According to HSE06 + spin-orbit coupling, the interface of GaAs with In$_{0.375}$Al$_{0.625}$As$_{0.25}$P$_{0.75}$ on a (001) In$_{0.375}$Al$_{0.625}$As$_{0.25}$P$_{0.75}$ substrate has a conduction band offset ΔE$_{c}$ (positive if lower in GaAs) of 0.151 eV, a valence band offset ΔE$_{v}$ (positive if lower in In$_{0.375}$Al$_{0.625}$As$_{0.25}$P$_{0.75}$) of 0.670 eV, a calculated band gap E$_{g}$ of GaAs of 1.25 eV and a calculated band gap E$_{g}$ of In$_{0.375}$Al$_{0.625}$As$_{0.25}$P$_{0.75}$ of 2.08 eV.
At the a dielectric-dependent hybrid + spin-orbit coupling level, the interface of β-Ga$_{2}$O$_{3}$ with β-Ga$_{1.75}$In$_{0.25}$O$_{3}$ on a ($\bar{2}$01) β-Ga$_{2}$O$_{3}$ substrate shows a conduction band offset ΔE$_{c}$ (positive if lower in β-Ga$_{2}$O$_{3}$) of -0.0345 eV, a calculated band gap E$_{g}$ of β-Ga$_{2}$O$_{3}$ of 5.05 eV and a calculated band gap E$_{g}$ of β-Ga1.75In0.25O3 of 4.87 eV.